{"compound": "SrB2MnO6", "space_group": "#148", "system": "oxygen-site nitrogen (N_{O}), 1 out of 24", "method": "EV93", "computed largest energy gap near the Fermi level [eV]": 1.196, "computed energy of the lowest unoccupied state relative to the highest occupied state [eV]": 1.196}
{"compound": "InAl7P2As6", "space_group": "#6", "system": "aluminum-site gallium (Ga_{Al}) (site 6 of 7), 1 out of 14", "method": "r²SCAN", "substitution energy [eV]": 0.4}